Calculated properties

PBEsol gives the (110) surface plane of CoPd2 (Immm) (10.9 Å thick) a magnetic moment per atom of 0.89 μB per atom.